{"formula": "In2Al3P3Sb2(11-20)", "sg": "R3m, No. 160", "case": "slab thickness = 8.3 Å", "xc": "DFT-LDA", "remark": "doubtful: it includes the strain energy of another functional's geometry", "surface energy per unit area [J/m²]": 0.62}
{"formula": "Sc2BiSbTe6", "sg": "Pm, No. 6", "case": "2D sheet, 2L", "xc": "r2SCAN+rVV10", "computed lowest direct bandgap [eV]": 0.175}
{"formula": "PdAu4In2", "sg": "Cmmm, No. 65", "xc": "r2SCAN meta-GGA", "lattice parameter a [Å]": 7.757, "unit cell dimension b [Å]": 8.670, "c-axis length [Å]": 4.022}
{"formula": "Ta8Pd(100)", "sg": "I4/mmm, No. 139", "case": "slab thickness = 4.8 Å", "xc": "DFT-LDA", "remark": "doubtful: it includes the strain energy of another functional's geometry", "surface energy per unit area [J/m²]": 3.50}
{"formula": "ScTiSi", "sg": "P4/nmm, No. 129", "xc": "r2SCAN meta-GGA", "formation energy per atom [eV per atom]": -0.74}
{"formula": "Y3Sc2InN6", "sg": "P2/m", "case": "neutral Sc-on-Y antisite (site 1 of 2), 24-atom cell, from the pure elements", "xc": "BEEF-vdW", "E_f [eV]": -0.27}
{"formula": "Fr5HF4(001)", "sg": "I4/m, No. 87", "case": "slab thickness = 12.3 Å", "xc": "HSE06 hybrid DFT", "surface energy per unit area [J/m²]": 0.09}
{"formula": "Hf2Sn2S5Se3", "sg": "Pm, No. 6", "xc": "HSE06+D3(BJ)", "formation energy per atom [eV per atom]": -1.13}
{"formula": "Mg4La2IrRh", "sg": "Amm2, No. 38", "case": "substitutional calcium on the magnesium site (Ca_Mg) (next to 2 Ir, 5 La, 4 Mg and 1 Rh), on 1 of 12 sublattice sites", "xc": "optB88-vdW", "remark": "doubtful: it includes the strain energy of another functional's geometry", "substitution energy E_sub [eV]": 0.36}
{"formula": "PtAl3(110)", "sg": "Pnma, No. 62", "case": "slab thickness = 7.6 Å", "xc": "r2SCAN+rVV10", "surface energy per unit area [J/m²]": 1.44}
{"formula": "pyrite-type palladium diselenide", "xc": "r2SCAN meta-GGA", "density of states N(E) averaged over approximately EF ± 0.4 eV [states/eV per atom]": 0.540}
{"formula": "Ti5Pt3", "sg": "Cmmm, No. 65", "xc": "HSE06 hybrid DFT", "density of states N(E) averaged over approximately EF ± 0.4 eV [states/eV per atom]": 0.739}
{"formula": "Pt4Ni3Ga(100)", "sg": "I4/mmm, No. 139", "case": "slab thickness = 3.8 Å", "xc": "HSE06 hybrid DFT", "remark": "doubtful: it includes the strain energy of another functional's geometry", "surface energy per unit area [J/m²]": 1.86}
{"formula": "Ta4TiC5(010)", "sg": "Immm, No. 71", "case": "slab thickness = 6.6 Å", "xc": "r2SCAN meta-GGA", "mean distance to the closest neighbouring atom [Å]": 2.153, "height difference between the highest and lowest nuclei in the film [Å]": 4.613, "shortest interatomic distance d_min [Å]": 2.071}
{"formula": "Nb3Mo2", "sg": "I4/mmm, No. 139", "case": "neutral molybdenum monovacancy (V_Mo), simulation box of 25 atoms", "xc": "HSE12", "density of states N(E) averaged over approximately EF ± 0.4 eV [states/eV per atom]": 0.676}
{"formula": "Pt3Se4Te2", "case": "substitutional vanadium on the platinum site (next to 3 Se and 3 Te) in a sheet, on 1 of 9 sublattice sites", "xc": "r2SCAN meta-GGA", "remark": "doubtful", "ionization potential [eV]": 5.10}